DFT (r2SCAN) gives Ti4TaAl5 (space group P4/mmm) a lattice constant a of 2.813 Å and a lattice constant c of 20.40 Å.
PET-MAD-S 1.6 (machine-learned potential) predicts that BaSrZn4AlSn3 (space group I2_12_12_1) has a formation energy of -0.4 eV/atom.
PET-OMat-S (machine-learned potential) predicts that Co2Cu2In2BiSb (space group Pm) has a transverse speed of sound in a polycrystal of 1.837 km/s and an elastic Debye temperature of 235.5 K.
DFT-PBEsol predicts that BaYCuSe3 (010) (space group P2_1/m) (film thickness 4.1 Å) has an electron affinity of 2.9 eV.
hybrid DFT (HSE06) gives a hafnium dopant on a vanadium site in spinel Mg2VO4 (site fraction 1/4) a density of states within about 0.4 eV of the Fermi level of 0.000 states/eV per atom, a net spin moment of the cell of 3 μB and a largest spin moment on one atom of 0.816 μB.
HSE03 predicts that Ta3Co6AsP5 (space group C2/m) (short dopant–dopant distance) has a density of states within about 0.4 eV of the Fermi level of 0.403 states/eV per atom.
hybrid DFT (HSE06) predicts that a phosphorus dopant on an oxygen site (site 2 of 4) in ScTaO4 (space group Pmn2_1) (site fraction 1/16) has a computed widest gap near the Fermi level of 2.039 eV, a computed gap between filled and empty levels of 2.039 eV, a net spin moment of the cell of 1 μB and a largest spin moment on one atom of 0.500 μB.
MACE-MPA-0 (machine-learned potential) gives Ti8Ga4CN3 (space group P-3m1) a shear modulus (Hill average) of 98.57 GPa, a Young's modulus (Hill average) of 241.7 GPa, an elastic constant C11 of 276.5 GPa, an elastic constant C12 of 80.05 GPa, an elastic constant C13 of 82.96 GPa and an elastic constant C33 of 278.7 GPa.
rev-vdW-DF2 predicts that the (001) surface of La3Pt3P2 (space group Cmcm) (7.7 Å film) has a work function of 4.2 eV.
DFT (LDA) predicts that ScZrRuIn (110) (space group P4mm) (film thickness 11.4 Å) (remark: doubtful: it includes the strain energy of another functional's geometry) has a surface energy of 1.8 J/m2.
DFT-PBEsol predicts that LaIrAl2 (space group R3m) has a bulk modulus of 92 GPa.
TASK predicts that a lanthanum dopant on a calcium site in CaRuO4 (space group I4_1/amd) (site fraction 1/6) has a computed widest gap near the Fermi level of 0.870 eV and a computed gap between filled and empty levels of 0.000 eV.